Computed values

At the r2SCAN+rVV10 level, La6PdTe5 in C2/m shows a states at Fermi level with spin-orbit coupling of 0.51 per eV per atom.